First-principles data

Calculations on Zn grain-boundary diffusion in fcc Al along the Σ5 (210)[001] symmetric tilt boundary with r2SCAN (remark: this method missed its lab check) yield an activation energy including any defect formation (along [001]) of 0.65 eV, an activation energy including any defect formation (along [1-20]) of 0.96 eV, an activation energy in the easiest direction minus the bulk's of -0.76 eV and an activation energy in the easiest direction minus the bulk's, plus the segregation energy of -0.97 eV.
With HSE06-D3(BJ)//r²SCAN+rVV10, we obtain for the etch step HBr(g) → Br (held as an anion, near the surface but with no covalent bond to it) + H (on 1 O) (HBr splitting its H-Br bond, starting over Ga and O) on amorphous InGaZnO4 surface with an OH density of 6.9 nm⁻² (1.16 nm² cell) (remark: not checked against measurements; one patch of a glass that a learned potential made; the surface is metastable, as it has a lower form) a reaction energy (from the separated reactants to the product) of -1.36 eV.
With PBEsol, we obtain for Ru on graphene (one adsorbed atom) (remark: the same calculation in r2SCAN+rVV10 missed its lab check on metal adatoms) an adsorption energy from the free atom (negative if bound) of -2.331 eV.
With PBE0-D3(BJ)//ωB97X-D3(BJ), we obtain for the gas-phase ion-pair formation e⁻ + GaMe3(CO) → GaMe2(CO)⁺ + CH3⁻ + e⁻ (remark: not checked against measurements) a thermochemical threshold energy at 0 K of 8.85 eV.